Computed values

RbGeTe3 (space group P-1) by r2SCAN+rVV10 -> centre of gravity of the occupied Te 5s states with respect to the top of the valence band -10.56 eV, Te 5p PDOS per atom integrated over occupied states 4.4, centre of gravity of the occupied Te 5p states with respect to the top of the valence band -2.04 eV